[PBEsol on HSE06 geometries] diamond cubic Si (space group Fd-3m), W on Si's site, charge 0, spin 1, about Td symmetry, nucleus: W with 4 Si at 2.44 to 2.45 Å, part of the defect and with the most spin: net spin on the atom (in its Voronoi cell) = 1.353 electrons